Computed values

We ran r2SCAN on Ca2Au2AsP (P3m1) (remark: doubtful) and found that its shear modulus (Hill average) is 35.99 GPa, its Young's modulus (Hill average) is 92.77 GPa, its elastic constant C11 is 168.9 GPa, its elastic constant C12 is 87.87 GPa, its elastic constant C13 is 28.29 GPa and its elastic constant C33 is 90.46 GPa. When In4AlAs2Sb3 (Imm2) is calculated with PET-OMAD-S (machine-learned potential), the bulk modulus is 47 GPa. When Zr5Mo (C2/m) (+2.4% biaxial strain in the (001) plane) is calculated with WC, the density of states within about 0.2 eV of the Fermi level is 1.403 states/eV per atom. We ran GW (G₀W₀@HSE06) on ordered AlP0.5Sb0.5 (Cm) (on the lattice of Ga2PSb) and found that its theoretical smallest direct gap is 1.776 eV. When Ru2Ag (P-6m2) is calculated with rSCAN, the magnetic moment is 0.19 μB/atom. We ran PBEsol on ZrVRu2 (P4/mmm) and found that its lowest optical phonon at the zone centre (negative if imaginary) is 125.6 cm⁻¹. When Ta2NbMoP4 (P3m1) is calculated with PET-MAD-S 1.6 (machine-learned potential) (remark: without LO-TO splitting), the highest zone-center phonon is 410 cm-1. When In2AlP2As (I-4m2) is calculated with GFN1-xTB (tight binding), the volume is 24.8 Å³/atom. When Ca6Mg3CdAl2 (I4mm) is calculated with PBEsol, the volume is 27.6 Å³/atom. We ran PBEsol on Ti4N3 (I4/mmm) (remark: without LO-TO splitting) and found that its highest zone-center phonon is 689 cm-1. We ran PBEsol+D3(BJ)-ATM on BaSr2CaTe4 (Cmmm) and found that its formation energy is -1.75 eV/atom. We ran r2SCAN on CaNi3In2 (P6/mmm) and found that its density of states within about 0.2 eV of the Fermi level is 0.406 states/eV per atom, its Drude plasma energy (mean over directions) is 4.509 eV, its Drude plasma energy (in the basal plane) is 2.660 eV, its Drude plasma energy (along c) is 6.844 eV, its resistivity times mean free path, ρλ (mean over directions) is 16.02 10⁻¹⁶ Ω m² and its resistivity times mean free path, ρλ (in the basal plane) is 34.54 10⁻¹⁶ Ω m². When ZnSnBi2 (I-42d) is calculated with r²SCAN+SOC, the volume is 35.1 Å³/atom. When Ba4SnGe3O12 (P1) is calculated with HSE06, the volume is 17.5 Å³/atom. When KNaAl2Si2 (P4mm) is calculated with HSE06 (remark: doubtful: it includes the strain energy of another functional's geometry), the formation energy is -0.10 eV/atom. When In3Te4 (R-3m) is calculated with BEEF-vdW, the volume is 33.5 Å³/atom.